Computed values

rutile TiO2 with 1 Si for Ti in 8 formula units, (101) film clamped to the lattice of RuO2, space group P-1 by DD-PBE0 on r2SCAN+rVV10 geometries (remark: not checked against measurements) → calculated band gap 3.1 eV
monoclinic (P21/c) ZrO2 with Lu on 6.25% of the cation sites and Ta on 6.25% of the cation sites, stress-free, one quasi-random Zr28Lu2Ta2O64 cell by PBEsol (remark: not checked against measurements) → calculated band gap (counting any defect levels) 3.5 eV
polar orthorhombic (Pca21) Hf0.5Zr0.5O2 with La on 6.25% of the cation sites and compensating vacancies on 1.56% of the O sites, stress-free, one quasi-random Hf15Zr15La2O63 cell, uniform polarization reversal through the tetragonal structure by HSE06 on r2SCAN+rVV10 geometries (remark: the tetragonal structure is distorted) → calculated band gap (at the transition state) 5.5 eV
wurtzite-type Zn$_{0.67}$Mg$_{0.33}$O containing Zr at 2.08% of cation sites and charge-balancing cation vacancies at 2.08% of cation sites, zero stress, one Zn$_{30}$Mg$_{16}$ZrO$_{48}$ special quasirandom structure (SQS) by HSE06 (remark: this method missed its lab check) → calculated band gap (counting any defect levels) 3.0 eV
polar orthorhombic (Pca21) HfO2 with Sb on 18.8% of the cation sites and compensating vacancies on 4.69% of the O sites, stress-free, one quasi-random Hf26Sb6O61 cell by HSE06 on r2SCAN+rVV10 geometries (remark: not checked against measurements) → calculated band gap (counting any defect levels) 3.5 eV
Mg/Zr co-substituted AlN in the layered hexagonal phase, kept flat, with cation-site fractions of 25% and 25%, respectively, zero stress, one Al$_{24}$Mg$_{12}$Zr$_{12}$N$_{48}$ special quasirandom structure (SQS) by PBEsol (remark: the same calculation in HSE06 missed its lab check) → calculated band gap (counting any defect levels) 1.0 eV
tetragonal (P42/nmc) ZrO2 with Ta on 3.12% of the cation sites and N on 1.56% of the anion sites, stress-free, one quasi-random Zr31TaO63N cell by HSE06 on r2SCAN+rVV10 geometries (remark: not checked against measurements) → calculated band gap (counting any defect levels) 5.1 eV
monolayer MoS2 on a polar monolayer of CuInP2S6, 2×2 on 1×1 cells, the polar layer strained to fit, the polar layer's dipole away from MoS2, which lies on its side without the Cu by HSE06 on r2SCAN+rVV10 geometries (remark: not checked against measurements) → calculated band gap 1.5 eV